Simulation summary

Formula & Case & Functional & Remark & Result \\
\hline
a-GaZnO (Ga:Zn = 1:1) & O atom (bonded to 3 Zn; 3.28 Å from the defect) at interstitial H (charge +1; as a hydroxyl; nearest metals Zn at 2.4 Å, Zn at 2.5 Å, Zn at 2.5 Å, Ga at 3.0 Å and Zn at 3.0 Å) & r2SCAN meta-GGA & such values missed their lab check; a learned potential made the glass & ¹⁷O quadrupolar coupling constant C_Q 5.54 MHz; quadrupole asymmetry parameter η 0.54 \\
hydroxylated (001) face of monoclinic-phase HfO2 bearing 7.6 bridging OH groups per square nanometer & Hf atom (bonded to 4 N, and to 2 O of the surface) of intact adsorbed Hf(NMe2)4, at a coverage of 0.95/nm² & r²SCAN+rVV10 & at best metastable, as a reacted form is lower & minimum Hf–N bond length 2.04 angstrom; longest Hf-N bond distance 2.35 angstrom; shortest Hf(adsorbate)–O(surface) bond length 2.17 angstrom; Hf-O bond length to surface (max) 2.38 angstrom; height above the topmost non-hydrogen atom of the adsorbate-free surface 1.7 angstrom \\